| formula | system | theory | remark | result |
|---|---|---|---|---|
| amorphous Si3N4 with 4.3 NH2 and 4.3 NH per nm² | reaction N-H* + MoCl5 → N-MoCl4* + HCl at a full inhibitor layer of 1,2,4-triazole (bound by triazole + NH2* → C2H2N3* + NH3; 3.4 per nm²), 1.16 nm² cell, gas at 10 Pa | transition-state theory on HSE06-D3(BJ)//r2SCAN+rVV10 | not checked against measurements; its edge-sharing tetrahedra may be unusually reactive; one patch of a glass that a learned potential made; the slab has a lower form; with estimated vibrations | log10 of the rate constant of the reaction from the adsorbed state in s⁻¹ (400 °C) -9.0 |
| methyl-functionalized amorphous SiO2 (model of SiOCH) with 2.8 Si-CH3/nm² and 1.4 OH/nm² | reaction [C2H3O2]* + Hf(NMe2)4 → NMe2* + [C2H3O2]Hf(NMe2)3 (Hf(NMe2)4 = tetrakis(dimethylamido)hafnium) at a full inhibitor layer of acetic acid (bound by AcOH + OH* → C2H3O2* + H2O; 0.7 per nm²), in-plane cell area 1.45 nm², pressure of the gas 10 Pa | transition-state theory on HSE06-D3(BJ)//r2SCAN+rVV10 | not checked against measurements; a higher saddle may lie on the way; an unconfirmed saddle; one patch of a glass that a learned potential made; the slab may have a lower form; with estimated vibrations | log10 of the rate constant of the reaction from the adsorbed state in s⁻¹ (250 °C) -2.7 |
| amorphous HfO2 with 6.7 OH per nm² | reaction O-H* + HfCp2Me2 → O-Hf(C5H5)Me2* + CpH (HfCp2Me2 = bis(cyclopentadienyl)dimethylhafnium) at a full inhibitor layer of acetylacetone (enol) (bound by Hacac + OH* → C5H7O2* + H2O; 3.3 per nm²), less one molecule per cell,, 1.19 nm² cell, gas at 10 Pa | transition-state theory on rev-vdW-DF2//r2SCAN+rVV10 | not checked against measurements; from a constrained structure, not a true saddle; one patch of a glass that a learned potential made; with estimated vibrations | log10 of the rate constant of the reaction from the adsorbed state in s⁻¹ (250 °C) -29.2 |
| pristine W(110) | reaction Mo(MeCp)(CO)2(NO) → O* + C8H7MoNO2* (Mo(MeCp)(CO)2(NO) = dicarbonyl(methylcyclopentadienyl)(nitrosyl)molybdenum) at a full inhibitor layer of (dimethylamino)trimethylsilane (bound by SiMe3(NMe2) → SiC5H14N* + ½ H2; 2.0 per nm²), in-plane cell area 1.48 nm², pressure of the gas 10 Pa | transition-state theory on optB88-vdW//r2SCAN+rVV10 | not checked against measurements; from a constrained structure, not a true saddle; the inhibitors move aside, over an unknown barrier; the top may be a constrained point on the way into the layer; with estimated vibrations | log10 of the rate constant of the reaction from the adsorbed state in s⁻¹ (250 °C) 3.3 |